Calculated properties

Cu8Sn (No. 139)
functional: TM
heat of formation: -0.01 eV per atom

FeGa4Al (No. 140)
functional: PBEsol
heat of formation: -0.16 eV per atom

In5Ga2PSb6 (No. 160)
functional: PBEsol
heat of formation: -0.08 eV per atom

C6H8Cl4Hg2N2 (No. 2)
functional: rVV10
heat of formation: -0.31 eV per atom

SnTiTe4 (P2/m)
functional: GAM
remark: doubtful: it includes the strain energy of another functional's geometry
heat of formation: -0.07 eV per atom

Sn2Pt2S6TeSe (No. 1)
functional: LDA
remark: doubtful: it includes the strain energy of another functional's geometry
heat of formation: -0.56 eV per atom

YTe (P-6m2)
functional: MACE-MPA-0 (machine-learned potential)
heat of formation: -1.36 eV per atom

Sc4PdNi3 (No. 166)
functional: SOGGA
heat of formation: -0.56 eV per atom

Ag3HgSe2 (No. 155)
functional: r2SCAN-L
remark: doubtful: it includes the strain energy of another functional's geometry
heat of formation: -0.02 eV per atom

VRh2Ga (No. 139)
functional: PBEsol
heat of formation: -0.57 eV per atom

Ag3AsS4 (No. 31)
functional: HSE06
heat of formation: -0.17 eV per atom

Ge4Sn3Se2Te5 (No. 160)
functional: PBEsol
heat of formation: -0.20 eV per atom